First-principles data

Within optB88-vdW, HfSeH2 (space group R-3m) is found to have a mean atomic volume of 12.9 Å3/atom. the Hf-Pt compound HfPt (space group Pmma) was studied in PBEsol, where its mean density of states in a window of roughly ±0.2 eV centred on E_F equals 0.865 states/eV per atom and its Fermi-surface average of v_F equals 4.380 10⁵ m/s. Ba₂ICl₃ (space group Cm) was studied in HSE06, where its calculated VBM–CBM gap equals 5.29 eV. MgCN₂ (space group R-3m) (ε_[11-20] = -2.4%, uniaxial) was studied in PBEsol, where its mean atomic volume equals 10.7 Å3/atom. Within HSE06, Ga₃AlSbN₃ (space group Pm) is found to have a mean density of states in a window of roughly ±0.2 eV centred on E_F of 0.138 states/eV per atom. Within HSE06, cesium vanadium phosphide (CsVP₂) (space group Fd-3m) (remark: without LO-TO splitting) is found to have a maximum zone-center phonon frequency (no LO-TO splitting) of 531 cm^-1. the Ta-V compound Ta₅V (space group P-3m1) was studied in PBEsol, where its bulk elastic modulus equals 204 GPa. Within PBEsol, the W-Rh-Al compound W₂RhAl (space group I4/mmm) is found to have a ΔH_f of -0.19 eV per atom.